Calculated properties

According to r²SCAN+D3(BJ), a neutral missing S atom (site 3 of 4) in WMo₂SnS₈ (No. 187) (48-atom supercell) has an average outward displacement of the defect's nearest neighbors of -0.009 Å and a maximum atomic displacement in the host lattice of 0.081 Å.